Formula & Space group & Case & Theory & Remark & Result \\
\hline
Cd2 Si1 & Fm-3m & - & PET-OMAD-S (machine-learned potential) & - & formation energy 0.19 eV per atom \\
Gd3 Pb7 & Cmmm & - & r²SCAN & without LO-TO splitting & highest Γ-point phonon frequency 116 cm-1 \\
C3 Lu1 N6 Y1 & Cm & - & r²SCAN & - & volume per atom 12.4 Å^3/atom \\
ordered In0.6Al0.4P0.2Sb0.8 & C2 & biaxially strained by +1.5% in the (001) plane & SCAN & - & electron band mass 0.04 mₑ \\